Simulation summary

[Zn(HO2)(H2O)5]⁺ in aqueous solution, octahedral, singlet, ligand bound by 1 O, protonated at O; ligand, in any protonation state: peroxide / B3LYP-D4/C-PCM with no outer waters / Zn–O(ligand) distance 2.010 Å / shortest Zn–OH2 bond length 2.140 Å / longest Zn–OH2 bond length 2.181 Å
[Zn(H2PO2)(H2O)5]⁺ in aqueous solution, octahedral, singlet, ligand bound by 1 O; ligand, in any protonation state: hypophosphite / B3LYP-D4/C-PCM with no outer waters / Zn–O(ligand) distance 2.039 Å / shortest Zn–OH2 bond length 2.132 Å / longest Zn–OH2 bond length 2.163 Å